DFT results

Within r²SCAN+rVV10, CaLa2Ni2 (Cmmm) is found to have a ΔE_f of -0.19 eV atom⁻¹. Within r²SCAN+SOC, MgSc2Au4In (R-3m) (remark: doubtful: it includes the strain energy of another functional's geometry) is found to have a ΔE_f of -0.77 eV atom⁻¹. Within PBEsol, Pt4NiAl5 (Cmmm) is found to have a ΔE_f of -0.88 eV atom⁻¹. BaPdSn3 (I4mm) was studied in vdW-DF-cx (remark: doubtful: it includes the strain energy of another functional's geometry), where its ΔE_f equals -0.71 eV atom⁻¹.